Calculated properties

SiO₂/Si(001) stack, Si atom (bonded to 1 F at 1.58 Å and 3 O at 1.60 to 1.63 Å; bonded to the added F; 1.9 Å into the amorphous SiO2 from the interface) at a regular Si-Si bond with added 2 F (charge 0; 1.1 Å into the amorphous SiO2 from the interface) in a stack; hybrid DFT (HSE06) (remark: one small model of the interface; atoms move off their sites); Si IAO charge (ground state) 1.88 e